Q: What does DFT-PBE give for BaSr$_{3}$ (Fm$\bar{3}$m)?
A: The ΔH$_{f}$ is 0.01 eV per atom.